Calculated properties

DFT-PBEsol gives an As_{C} center (site 2 of 2) in Si2CGe [R3m] (1 of 8 replaced) (remark: doubtful) a lattice parameter c of 35.43 Å.
rSCAN gives a v_{Ge}^{0} center (next to 1 Ge and 3 Si) in SiGe [Ama2] (Ge-rich limit, 32-atom supercell) (remark: doubtful: it includes the strain energy of another functional's geometry) a formation enthalpy of 2.97 eV.
DFT-PBEsol gives MgAgAs-type ScAuSn a computed electronic gap between occupied and empty levels of 0.140 eV.
DFT-PBEsol predicts that a Sb_{Mg} center in MgZn2Te3 [P3m1] (1 of 4 replaced) (remark: doubtful: the moment doesn't fit the electron count, so bands are partly filled on this k-mesh) has a total spin magnetic moment of the cell of 0.663 μ_B and a maximum site-projected spin moment of 0.164 μ_B.